DFT results

With DFT-PBEsol, we obtain for Hf₂PbSrS₂O₄ (space group Cm, #8) (remark: doubtful: the cell and its end members may not have kept one structure) an energy relative to the composition-weighted average of SrPbHf₂O₆ and SrPbHf₂S₆ in their Imm2 forms of 30.44 meV/atom.